First-principles data

## Cu4 Pb1 Sn1 Te6 (Cm)
LDA results
remark: doubtful: it includes the strain energy of another functional's geometry
formation energy: -0.05 eV/atom

## C1 Li1 Ti2 (R3m)
HSE06 results
formation energy: -0.44 eV/atom

## ScYN2 (P2/m)
r²SCAN+rVV10 results
remark: doubtful: it includes the strain energy of another functional's geometry
formation energy: -2.14 eV/atom

## As2 Ga1 In3 Sb2 (Cm)
SevenNet-l3i5 (machine-learned potential) results
formation energy: -0.18 eV/atom

## Cu1 Si1 Zn1 (F-43m)
r²SCAN+D3(BJ) results
formation energy: 0.09 eV/atom

## SrCaMg4In2Sn2 (Amm2)
r²SCAN+D3(BJ) results
remark: doubtful: it includes the strain energy of another functional's geometry
formation energy: -0.44 eV/atom

## Ag3 F7 Si1 (Cm)
MS0 results
remark: doubtful: it includes the strain energy of another functional's geometry
formation energy: -1.92 eV/atom

## Mn4Zn3GaGe4 (Amm2)
AM05 results
remark: doubtful: it includes the strain energy of another functional's geometry
formation energy: -0.08 eV/atom